DFT results

orthorhombic ordered Zr₀.₅Ti₀.₅O₂ (Pmn2₁, orthorhombic), (100) slab, thickness t = 3.9 Å by DFT-PBEsol -> ⟨dNN⟩ 1.836 Å, separation of the film's two opposite outermost atomic planes 2.454 Å, shortest nearest-neighbor distance 1.807 Å
orthorhombic LaNiSi₂ (Cmcm, orthorhombic), (001) slab, thickness t = 8.2 Å by DFT-PBE -> ⟨dNN⟩ 2.530 Å, separation of the film's two opposite outermost atomic planes 6.322 Å, shortest nearest-neighbor distance 2.283 Å
hexagonal BaPtSb (P6̄m2, hexagonal), (112̄0) slab, thickness t = 6.8 Å by DFT-PBEsol -> ⟨dNN⟩ 2.867 Å, separation of the film's two opposite outermost atomic planes 4.782 Å, shortest nearest-neighbor distance 2.565 Å
tetragonal CuBiOTe (P4/nmm, tetragonal), (100) slab, thickness t = 8.1 Å by DFT-PBE -> ⟨dNN⟩ 2.354 Å, separation of the film's two opposite outermost atomic planes 6.314 Å, shortest nearest-neighbor distance 2.134 Å
trigonal CuZnO₂ (P3m1, trigonal), (112̄0) slab, thickness t = 8.0 Å by DFT-PBEsol -> ⟨dNN⟩ 1.892 Å, separation of the film's two opposite outermost atomic planes 6.512 Å, shortest nearest-neighbor distance 1.821 Å
monoclinic ordered Hf₀.₅Ti₀.₅O₂ (P2₁, monoclinic), (001) slab, thickness t = 10.1 Å by DFT-PBEsol -> ⟨dNN⟩ 1.961 Å, separation of the film's two opposite outermost atomic planes 9.309 Å, shortest nearest-neighbor distance 1.884 Å
PaC₂, (001) slab, about 9 Å thick, with germanium in place of the outermost carbon by DFT-PBEsol -> ⟨dNN⟩ 1.986 Å, z_max − z_min of the atomic positions 9.326 Å, substituent–host NN distance in the slab 2.029 Å
monoclinic CoNiSi₄ (C2/m, monoclinic), (001) slab, thickness t = 12.9 Å by DFT-PBEsol -> ⟨dNN⟩ 2.282 Å, separation of the film's two opposite outermost atomic planes 11.87 Å, shortest nearest-neighbor distance 2.241 Å
orthorhombic RbPbI₃ (Pnma, orthorhombic), (010) slab, thickness t = 7.1 Å by DFT-PBEsol -> ⟨dNN⟩ 3.134 Å, separation of the film's two opposite outermost atomic planes 7.505 Å, shortest nearest-neighbor distance 2.884 Å
trigonal InBPSb (P3m1, trigonal), (112̄0) slab, thickness t = 7.9 Å by DFT-PBE -> ⟨dNN⟩ 2.163 Å, separation of the film's two opposite outermost atomic planes 6.444 Å, shortest nearest-neighbor distance 1.863 Å
Mo3TlTe3 (P63/m), (0001) surface, 11.4 Å film by DFT-PBEsol -> ⟨dNN⟩ 2.786 Å, separation of the film's two opposite outermost atomic planes 9.310 Å, shortest nearest-neighbor distance 2.458 Å
hexagonal WSi₂, (0001) slab, thickness t = 4.4 Å by DFT-r2SCAN -> ⟨dNN⟩ 2.523 Å, separation of the film's two opposite outermost atomic planes 2.366 Å, shortest nearest-neighbor distance 2.523 Å
rhombohedral ordered Mg₀.₂₅Zn₀.₇₅O (R3m, rhombohedral), (112̄0) slab, thickness t = 8.1 Å by DFT-PBEsol -> ⟨dNN⟩ 1.918 Å, separation of the film's two opposite outermost atomic planes 6.485 Å, shortest nearest-neighbor distance 1.845 Å
Ca3MnO4 (C2/m), (010) surface, 8.3 Å film by DFT-PBEsol -> ⟨dNN⟩ 2.166 Å, separation of the film's two opposite outermost atomic planes 6.609 Å, shortest nearest-neighbor distance 1.917 Å
pilsenite (Bi₄Te₃) (R3̄m, rhombohedral), (112̄0) slab, thickness t = 4.4 Å by DFT-PBEsol -> ⟨dNN⟩ 2.929 Å, separation of the film's two opposite outermost atomic planes 2.268 Å, shortest nearest-neighbor distance 2.908 Å
rhombohedral ordered Hg₀.₄Zn₀.₆S₀.₈Se₀.₂ (R3m, rhombohedral), (112̄0) slab, thickness t = 5.9 Å by DFT-r2SCAN -> ⟨dNN⟩ 2.347 Å, separation of the film's two opposite outermost atomic planes 4.570 Å, shortest nearest-neighbor distance 2.244 Å
Te-I, (0001) slab, thickness t = 4.0 Å by DFT-PBE -> ⟨dNN⟩ 2.613 Å, separation of the film's two opposite outermost atomic planes 1.312 Å, shortest nearest-neighbor distance 2.613 Å
rhombohedral ordered SrS₀.₂₅Se₀.₇₅ (R3̄m, rhombohedral), (101̄0) slab, thickness t = 5.0 Å by DFT-PBEsol -> ⟨dNN⟩ 2.895 Å, separation of the film's two opposite outermost atomic planes 4.857 Å, shortest nearest-neighbor distance 2.823 Å
black As, ultrathin sheet, number of layers: 3 by r2SCAN+D3(BJ) -> ⟨dNN⟩ 2.469 Å, z_max − z_min of the atomic positions 13.46 Å, mean interlayer d-spacing 5.542 Å
tetragonal WNi (P4/mmm, tetragonal), (110) slab, thickness t = 5.6 Å by DFT-PBEsol -> ⟨dNN⟩ 2.549 Å, separation of the film's two opposite outermost atomic planes 3.646 Å, shortest nearest-neighbor distance 2.521 Å
monoclinic NbMoS₄ (C2/m, monoclinic), ultrathin sheet, 1L by PBE+D3(BJ) -> ⟨dNN⟩ 2.422 Å, z_max − z_min of the atomic positions 3.135 Å, a 3.245 Å, b 5.624 Å
YNi2Ge2 (I4/mmm), (100) surface, 8.1 Å film by DFT-PBE -> ⟨dNN⟩ 2.456 Å, separation of the film's two opposite outermost atomic planes 6.662 Å, shortest nearest-neighbor distance 2.321 Å
HfWO4 (Cmmm), (100) surface, 10.1 Å film by DFT-PBEsol -> ⟨dNN⟩ 1.961 Å, separation of the film's two opposite outermost atomic planes 9.509 Å, shortest nearest-neighbor distance 1.869 Å
body-centered cubic K, (111) slab, thickness t = 10.5 Å by DFT-PBEsol -> ⟨dNN⟩ 4.413 Å, separation of the film's two opposite outermost atomic planes 9.029 Å, shortest nearest-neighbor distance 4.337 Å